Formula  System  Functional  Remark  net Bader charge of the molybdenum atom in the ground state [e]  Atoms-in-molecules (AIM) charge on Mo with the core vacancy present and its charge counted [e]
Mo(110), with half a layer of O in threefold hollows (2×1)  surface Mo atom (bonded to O and 10 Mo, and to S of the adsorbate; 1.1 Å below the adsorbate-free surface's top heavy atom) beside reacted HexSH (split into C6H13S (on Mo) and H (on Mo)), coverage 0.89 per nm²  r2SCAN on r2SCAN+rVV10 geometries  other products may be lower  0.54  0.09